First-principles data

A freestanding sheet of YCl$_{3}$ (strained +1.5% along both in-plane axes) was studied in DFT (PBEsol), where its computed E$_{gap}$ equals 5.13 eV.